[HISS] wurtzite ZnO (P63mc), N on O's site next to interstitial H, net spin 1 μB at charge +3 and 0 μB at charge +2 (remark: one charge is never the lowest (negative U); the pair isn't bound at some charges; such values missed their lab check): relaxation energy (charge +3, from the geometry of charge +2) = 1.31 eV, Huang Rhys factor (charge +3, from the geometry of charge +2) = 37, effective phonon energy (charge +3, along the +3/+2 configuration coordinate) = 32 meV, relaxation energy (charge +2, from the geometry of charge +3) = 1.48 eV, Huang Rhys factor (charge +2, from the geometry of charge +3) = 41, effective phonon energy (charge +2, along the +3/+2 configuration coordinate) = 34 meV